Simulation summary

Q: What does r²SCAN molecular dynamics give for the recoil ejection of HfF5 from the surface of rearranged form of amorphous HfO2 with F, then modified (added HF: 6.7 per nm²) (kick along the outward normal to the group HfF5 as a whole with ligands that it shared with its neighbours, which has 2 Hf-F and 3 F-Hf bonds to the surface and whose Hf lies 1.62 Å below the highest atom, 1.19 nm² cell at 0 K, one trajectory after a recoil of 12.83 eV) (remark: may be off, as the trajectory didn't conserve energy well; a learned potential made the glass)?
A: The force pulling the HfF5 back (at 17.8 fs) is 5.24 eV/Å, the force pulling the HfF5 back (at 37.3 fs) is 3.20 eV/Å, the force pulling the HfF5 back (at 58.3 fs) is 0.96 eV/Å, the force pulling the HfF5 back (at 79.3 fs) is 0.62 eV/Å, the force pulling the HfF5 back (at 101.8 fs) is 0.91 eV/Å and the force pulling the HfF5 back (at 125.8 fs) is 0.72 eV/Å.